First-principles data

## Mn substituting for Si at the (011) twin boundary in MnP-type NiSi, 1.51 solute atoms per nm²
r²SCAN results
remark: the solute's site lies off the boundary plane
minimum Mn-Ni internuclear distance: 2.42 Å
minimum Mn-Si internuclear distance: 2.66 Å
Bader charge of the Mn solute: 0.80 e
GB expansion along the plane normal, referenced to the clean GB: 0.04 Å
m_Mn, magnetic moment of the Mn solute: 3.96 μ_B